A Br dopant on an I site in SrAcO2I in I4mm, no. 107 (1 out of 5) was studied in r²SCAN, where its substitutional energy equals -0.4 eV.
Within r2SCAN+rVV10, a Fe dopant on a Cu site in strontium copper oxide (SrCu2O2) in I4_1/amd, no. 141 (1 out of 12) is found to have a total magnetic moment per cell of 3 μB and a maximum local spin moment of 2.717 μB.
Within PBEsol, the (11-20) facet of Ga3BN3P in P3m1, no. 156 (7.9-Å-thick slab) is found to have a calculated band gap of 1.0 eV.
Within r²SCAN, Nb3HfV2GeSi2 in Amm2, no. 38 is found to have an E_form of -0.5 eV atom⁻¹.
Within PBEsol, tin germanide (SnGe3) in R-3, no. 148 is found to have a mean atomic volume of 23 Å3/atom.
intermetallic CaLa3Bi4 in Pm-3m, no. 221 was studied in SOGGA, where its DOS near EF (about ±0.4 eV) equals 0.726 states/eV per atom.
The (010) facet of Pt3SSe3Te2 in Cm, no. 8 (7.8-Å-thick slab) was studied in r²SCAN (remark: doubtful: it includes the strain energy of another functional's geometry), where its surface formation energy equals 0.9 J m⁻².
intermetallic MgYPt2 in Fm-3m, no. 225 was studied in SevenNet-l3i5 (machine-learned potential), where its E_form equals -1.0 eV atom⁻¹.
Within HSE06, a neutral Ta vacancy defect (site 5 of 8) in intermetallic Ta11Mo5 in Pm, no. 6 (32-atom supercell, Ta-rich conditions) (remark: doubtful: it includes the strain energy of another functional's geometry) is found to have an energy of formation of 3.1 eV.
A neutral Ru antisite on the In site (14-fold site) in intermetallic YRuIn3 in Pm-3m, no. 221 (supercell of 30 atoms) was studied in PBEsol, where its DOS near EF (about ±0.4 eV) equals 0.628 states/eV per atom.
Within PBEsol, Ba4Mg4AsP3O2 in Amm2, no. 38 (remark: doubtful: the gap is so narrow that the bands may be inverted) is found to have an effective mass of electrons of 0.15 m_e.
potassium calcium hafnium selenide (K2CaHfSe4) in P2/m, no. 10 was studied in HSE06, where its calculated largest energy gap near the Fermi level equals 1.736 eV and its calculated energy gap between occupied and unoccupied states equals 1.736 eV.
The (100) surface of VRh in Cmmm (17.3 Å film) was studied in HISS, where its calculated band gap equals 0.0 eV.
Ga substituting for Co in fluorite-type CoSi2 in Fm-3m (1 in 8) was studied in HSE06, where its DOS near EF (about ±0.4 eV) equals 0.174 states/eV per atom.
A two-dimensional crystal of hafnium zirconium tantalum sulfide (HfZrTaS6) in P312, no. 149 (thickness of 2 layers) was studied in HSE06+D3(BJ), where its calculated band gap equals 0.0 eV.
The (100) facet of intermetallic SrPtGa3 in Cmcm, no. 63 (12.6-Å-thick slab) was studied in GAM, where its work function φ equals 3.7 eV.